Simulation summary

HSE run on gallium aluminum arsenide (Ga7AlAs8) [F-43m, cubic], H(As), an ordered alloy, on the 16e site with 4 Ga neighbours at a mean 2.46 Å finished: highest stable charge q = 2 e, lower limit of the stable charge states = -2 e
HSE run on magnesium zinc selenide (MgZn3Se4) [P-43m, cubic], W(i), an ordered alloy (remark: a lower state may be missing; this method missed its lab check) finished: highest stable charge q = 3 e, lower limit of the stable charge states = 0.00 e
DD-RSH-CAM run on MgZnSe2 [P-4m2], Si on Zn's site, an ordered alloy finished: highest stable charge q = 2 e, lower limit of the stable charge states = 0.00 e
r²SCAN with HSE06 band edges run on indium aluminum arsenide (InAl3As4) [P-43m, cubic], B(As), an ordered alloy finished: highest stable charge q = 0.00 e, lower limit of the stable charge states = -2 e